Simulation summary

When BaZnSb₂ (P4/nmm) is calculated with HSE06 hybrid DFT (remark: doubtful: it includes the strain energy of another functional's geometry), the E_f is -0.72 eV atom⁻¹.
When TaMoIrRh (Pmmm) is calculated with DFT-LDA, the E_f is -0.44 eV atom⁻¹.